DFT results

compound & case & method & remark & I_IR per cell (in-plane, x + y) [km/mol] \\
\hline
(101) surface of α-cristobalite SiO2 with 4.9 Q³ silanols/nm² & band of the Si-O stretch of O bonded to Hf and Si (mixed with the Hf-O stretch of O bonded to Hf and Si; one mode per cell) at the reacting site before the step O-HfCl3* + MeNH2 → O-HfCl2(NHMe)* + HCl (earlier: HfCl4 binds at O-H and loses Cl as HCl), cell area 1.6 nm² & PBEsol & not checked against measurements; rough, from few k-points & 240 \\